DFT results

crystal	symmetry	theory	N(E) within ~0.4 eV of EF [states/eV per atom]
Zr3IrCoNiAl3	P-6	vdW-DF-C09	0.549